Crystal; Space group; Functional; Result
Ag4Sn2Te5 (silver tin telluride); No. 166; r2SCAN+rVV10; "Fermi-level DOS projected onto Ag 4d orbitals (per eV per Ag atom) 0.19; Fermi-level DOS projected onto Sn 5s orbitals (per eV per Sn atom) 0.17; Fermi-level DOS projected onto Sn 5p orbitals (per eV per Sn atom) 0.084; Fermi-level DOS projected onto Te 5s orbitals (per eV per Te atom) 0.006; Fermi-level DOS projected onto Te 5p orbitals (per eV per Te atom) 0.74"
TaWIr2; P4/mmm; DFT (r2SCAN); "Fermi-level DOS projected onto Ta 5d orbitals (per eV per Ta atom) 0.55; Fermi-level DOS projected onto W 5d orbitals (per eV per W atom) 0.94; Fermi-level DOS projected onto Ir 5d orbitals (per eV per Ir atom) 0.38"
LaMgPd4Sn2 intermetallic; No. 166; DFT (r2SCAN); "Fermi-level DOS projected onto La 5d orbitals (per eV per La atom) 0.86; Fermi-level DOS projected onto La 4f orbitals (per eV per La atom) 0.080; Fermi-level DOS projected onto Pd 4d orbitals (per eV per Pd atom) 0.26; Fermi-level DOS projected onto Sn 5s orbitals (per eV per Sn atom) 0.052; Fermi-level DOS projected onto Sn 5p orbitals (per eV per Sn atom) 0.65"
IrCu2Al4; Cmmm; DFT (r2SCAN); "Fermi-level DOS projected onto Ir 5d orbitals (per eV per Ir atom) 0.39; Fermi-level DOS projected onto Cu 3d orbitals (per eV per Cu atom) 0.078; Fermi-level DOS projected onto Al 3p orbitals (per eV per Al atom) 0.20"
SmAgAs2 (samarium silver arsenide); No. 62; DFT (r2SCAN); "Fermi-level DOS projected onto Sm 5d orbitals (per eV per Sm atom) 0.088; Fermi-level DOS projected onto Ag 4d orbitals (per eV per Ag atom) 0.032; Fermi-level DOS projected onto As 4s orbitals (per eV per As atom) 0.012; Fermi-level DOS projected onto As 4p orbitals (per eV per As atom) 0.15"
Y3PdGa3Si2 (yttrium palladium gallium silicide); No. 189; DFT (r2SCAN); "Fermi-level DOS projected onto Y 4d orbitals (per eV per Y atom) 0.51; Fermi-level DOS projected onto Pd 4d orbitals (per eV per Pd atom) 0.30; Fermi-level DOS projected onto Ga 4s orbitals (per eV per Ga atom) 0.092; Fermi-level DOS projected onto Ga 4p orbitals (per eV per Ga atom) 0.21; Fermi-level DOS projected onto Si 3p orbitals (per eV per Si atom) 0.16"
AsC2PTa4; No. 187; DFT (r2SCAN); "Fermi-level DOS projected onto Ta 5d orbitals (per eV per Ta atom) 0.46; Fermi-level DOS projected onto C 2p orbitals (per eV per C atom) 0.078; Fermi-level DOS projected onto As 4s orbitals (per eV per As atom) 0.014; Fermi-level DOS projected onto As 4p orbitals (per eV per As atom) 0.16; Fermi-level DOS projected onto P 3p orbitals (per eV per P atom) 0.12"
ScMoB2; Amm2; DFT (r2SCAN); "Fermi-level DOS projected onto Sc 3d orbitals (per eV per Sc atom) 0.38; Fermi-level DOS projected onto Mo 4d orbitals (per eV per Mo atom) 0.82; Fermi-level DOS projected onto B 2p orbitals (per eV per B atom) 0.084"